DFT results

TiTaN2 (I41/amd), V on Ta's site, an ordered alloy; RPBE on r²SCAN geometries; atomic magnetic moment of vanadium: 0.83 μB
Ti2AlC (P63/mmc), V migration by the interstitial mechanism; r2SCAN meta-GGA; local magnetic moment on V in the transition state: 2.07 μB; relaxation volume at the saddle point: 12.5 Å³; nearest vanadium-aluminum distance at the transition state: 2.68 angstrom; nearest vanadium-titanium distance at the transition state: 2.75 angstrom